Simulation summary

- tetragonal CoIn$_3$Y$_4$ (#123): r²SCAN elastic shear modulus 35.8 GPa, Young's modulus of elasticity 90.8 GPa, negative ratio of transverse to axial strain 0.27, mass density 6.35 g/cm³, bulk modulus 65.1 GPa, universal anisotropic index 0.88
- rhombohedral CrNi$_2$O$_{24}$P$_6$Ti$_3$ (#146): r²SCAN+U elastic shear modulus 65.5 GPa, Young's modulus of elasticity 171 GPa, negative ratio of transverse to axial strain 0.30, mass density 3.41 g/cm³, bulk modulus 144 GPa, universal anisotropic index 0.07